Calculated properties

We ran r²SCAN on HfTiAg (space group P4/mmm) and found that its density of states N(E) averaged over approximately E_F ± 0.2 eV is 0.425 states/eV per atom and its energy per atom referenced to the I4mm structure is 3.86 meV atom⁻¹.
When CoGaAl (space group P4_2/mmc) (+3% uniaxial strain along [001]) is calculated with HSE, the density of states N(E) averaged over approximately E_F ± 0.2 eV is 0.322 states/eV per atom.
When Sc2ZrTaN4 (space group P2/m) (+1.5% uniaxial strain along [001]) is calculated with GGA-PBEsol, the density of states N(E) averaged over approximately E_F ± 0.2 eV is 0.271 states/eV per atom, the E_strain is 2.933 meV atom⁻¹ and the uniaxial stress (tension positive) is 5.776 GPa.
When PdNi2Cd (space group P4/mmm) is calculated with AM05, the density of states N(E) averaged over approximately E_F ± 0.2 eV is 1.132 states/eV per atom, the Fermi-surface average of v_F is 2.738 10⁵ m/s, the DOS spin polarization near E_F is -49.66 % and the maximum site-projected spin moment is 0.453 Bohr magnetons.
We ran GGA-PBEsol on Ti2Nb3Ru5 (space group P4/mmm) (at 2.5 GPa) and found that its density of states N(E) averaged over approximately E_F ± 0.2 eV is 0.903 states/eV per atom.
We ran HSE on Ti4O5 (space group I4/m) (+1% biaxial strain in the (100) plane) and found that its density of states N(E) averaged over approximately E_F ± 0.2 eV is 0.296 states/eV per atom, its E_strain is -0.124 meV atom⁻¹ and its average of the two in-plane principal stresses (tension taken as positive) is 4.194 GPa.
When Ti2Cu3 (space group I4/mmm) (+0.5% biaxial strain in the (001) plane) is calculated with optB88-vdW, the density of states N(E) averaged over approximately E_F ± 0.2 eV is 0.876 states/eV per atom, the DOS spin polarization near E_F is -6.38 % and the maximum site-projected spin moment is 0.300 Bohr magnetons.
We ran optB88-vdW on VCrFe4 (space group F-43m) (remark: doubtful) and found that its density of states N(E) averaged over approximately E_F ± 0.2 eV is 1.108 states/eV per atom, its DOS spin polarization near E_F is 10.55 % and its maximum site-projected spin moment is 2.708 Bohr magnetons.
When TiNb6Ga (space group Amm2) is calculated with GGA-PBEsol, the density of states N(E) averaged over approximately E_F ± 0.2 eV is 1.059 states/eV per atom.
We ran vdW-DF-C09 on Ir3CuAl3 (space group R3m) (-3.6% biaxial strain in the (10-10) plane) and found that its density of states N(E) averaged over approximately E_F ± 0.2 eV is 0.591 states/eV per atom.
We ran GGA-PBEsol on Ag5Si (space group Amm2) (+3% uniaxial strain along [100], other dimensions held) and found that its density of states N(E) averaged over approximately E_F ± 0.2 eV is 0.322 states/eV per atom, its E_strain is 6.488 meV atom⁻¹ and its uniaxial stress (tension positive) is 4.165 GPa.
We ran GGA-PBEsol on HfV5Cr2 (space group I4/mmm) and found that its density of states N(E) averaged over approximately E_F ± 0.2 eV is 1.581 states/eV per atom, its Voigt–Reuss–Hill shear modulus is 35.63 GPa, its Hill-averaged Young's modulus is 100.6 GPa, its elastic stiffness c11 is 283.8 GPa, its elastic stiffness c12 is 147.2 GPa and its elastic stiffness c13 is 143.7 GPa.
We ran LDA on ordered Zr0.5Ti0.5Te2 (space group P2/m) (+1.2% biaxial strain in the (100) plane) (remark: doubtful: the average over energy may be far from the value at the Fermi level itself, and can even change the other way) and found that its density of states N(E) averaged over approximately E_F ± 0.2 eV is 0.388 states/eV per atom.
When 1T-VS2 is calculated with rev-vdW-DF2, the density of states N(E) averaged over approximately E_F ± 0.2 eV is 0.726 states/eV per atom and the Fermi-surface average of v_F is 3.165 10⁵ m/s.
When Mn4HgGaC2 (space group P-6m2) is calculated with LDA, the density of states N(E) averaged over approximately E_F ± 0.2 eV is 0.559 states/eV per atom, the DOS spin polarization near E_F is -17.82 % and the maximum site-projected spin moment is 2.149 Bohr magnetons.
We ran GGA-PBEsol on Nb4Al (space group Fmmm) (+1.5% uniaxial strain along [001], other dimensions held) and found that its density of states N(E) averaged over approximately E_F ± 0.2 eV is 0.973 states/eV per atom, its E_strain is 2.799 meV atom⁻¹ and its uniaxial stress (tension positive) is 3.614 GPa.